{"compound": "VN", "space_group": "P-6m2", "system": "interstitial Cu", "method": "PBEsol on r2SCAN geometries", "remark": "not checked against measurements", "solution energy of Cu relative to bulk Cu [eV]": 8.69}
{"compound": "ferroelectric LiNbO3", "space_group": "R3c", "system": "Si on O's site", "method": "DD-RSH-CAM", "shortest Si–O bond length, q = +1 [Å]": 1.65, "Si displacement from the ideal lattice site, charge state +1 [Å]": 1.53, "shortest Si–O bond length, q = -1 [Å]": 1.67, "Si displacement from the ideal lattice site, charge state -1 [Å]": 0.78, "shortest Si–O bond length, q = -2 [Å]": 1.71, "Si displacement from the ideal lattice site, charge state -2 [Å]": 1.00}
{"compound": "H2O(ads) → OH(ads) + H(ads) on the Cu(111) surface", "method": "r2SCAN+rVV10//rev-vdW-DF2", "remark": "the same calculation in rev-vdW-DF2 missed its lab check", "barrier height from the adsorbed reactant to the transition state [eV]": 1.18, "apparent activation energy relative to the gas-phase reactant [eV]": 0.73}
{"compound": "Sc-doped wurtzite AlN with Sc on 16.7% of cation sites", "system": "(0001) film, biaxial strain ε = -3%, one quasi-random cation arrangement in an Al40Sc8N48 cell", "method": "r²SCAN", "remark": "the same calculation in r2SCAN+rVV10 missed its lab check", "kt2 (electromechanical coupling) [%]": 4.0}
{"compound": "Cl on S's site beside Cl on S's site across the layer in free-standing monolayer 2H-MoS2", "method": "HSE06", "stable charge state at midgap Fermi level [e]": 1, "upper limit of the stable charge-state range [e]": 2, "minimum stable defect charge q_min [e]": 0.00}
{"compound": "gaseous CCl3I⁺", "system": "doublet, in loosely held pieces, cation of: trichloroiodomethane", "method": "ωB97X-D3(BJ)", "Hirshfeld charge q(C) [e]": 0.14, "Hirshfeld net atomic charge on each chlorine [e]": 0.27, "Hirshfeld charge q(I) [e]": 0.06, "Hirshfeld ρ_s(C)": 0.00, "spin population (Hirshfeld) of each chlorine atom": 0.00, "Hirshfeld ρ_s(I)": 1.00}
{"compound": "Y-doped wurtzite AlN with Y on 16.7% of cation sites", "system": "(0001) film, biaxial strain ε = +2%, one quasi-random cation arrangement in an Al40Y8N48 cell", "method": "PBEsol", "remark": "not checked against measurements", "open-circuit longitudinal sound velocity along the c axis [km/s]": 8.75}
{"compound": "In-Ga-Zn oxide (amorphous, 4:2:3 metal atomic ratio)", "system": "Zn atom (neighbours O at 1.90, 1.98 and 2.03 Å; H at 1.82 Å; nearest metal Zn at 3.02 Å; 1.82 Å from the defect) at an O vacancy holding one H (charge +1; as H on metal; the missing O was bonded to 2 In and 2 Zn; nearest metals Zn at 1.8 Å, Zn at 1.9 Å, In at 2.0 Å, In at 2.6 Å and In at 3.7 Å)", "method": "r²SCAN", "remark": "such values missed their lab check; a learned potential made the glass", "nuclear quadrupole coupling constant C_Q of ⁶⁷Zn [MHz]": 24.1, "asymmetry parameter of the nuclear quadrupole interaction": 0.53}